Calculated properties

At the PBEsol level, the band of the bend of CH bonded to two C and Hf (the 8th highest in wavenumber of 8 such; one mode per cell) at the reacting site after the step O-H* + Hf(MeCp)2Me(OMe) → O-Hf(MeCp)2(OMe)* + CH4 on surface-hydroxylated α-Al2O3(0001) with bridge-bonded OH at an areal density of 15.3 nm⁻² (1.4 nm² surface cell) (remark: not checked against measurements; the product may have lower forms; rough, from few k-points) shows an IR band intensity per simulation cell (sum over both field directions parallel to the surface) of 24 km/mol.
At the PBEsol level, the band of the bend of OH bonded to Hf (one mode per cell) at the reacting site before the step O-H* + SiMe3(NMe2) → O-SiMe3* + HNMe2 on hydroxylated (-111) face of monoclinic-phase HfO2 with singly coordinated OH at 2.3 nm⁻² and bridging OH at 2.3 nm⁻² (1.3 nm² surface cell) (remark: not checked against measurements) shows an out-of-plane IR intensity per cell of 18 km/mol.
According to rev-vdW-DF2, the band of the O-H stretch of hydrogen-bonded OH bonded to Si (the 2nd highest in wavenumber of 3 such; one mode per cell) at the reacting site before the step O-H* + HfCl4 → O-HfCl3* + HCl on a-SiO2 with 4.1 surface OH sites per nm² (1.5 nm² surface cell) (remark: not checked against measurements; one small patch, and a learned potential made the glass) has an out-of-plane IR intensity per cell of 0.1 km/mol.
According to PBEsol, the band of the rock of CH3 bonded to N (the 3rd highest in wavenumber of 3 such; 4 modes per cell) at the reacting site after the step N-H* + SiMe2(NMe2)2 → N-SiMe(NMe2)2* + CH4 on β-Si3N4(0001) with 6.0 NH2 and 6.0 NH per nm² (1.5 nm² cell) (remark: not checked against measurements; the product may have lower forms) has an out-of-plane IR intensity per cell of 4.3 km/mol.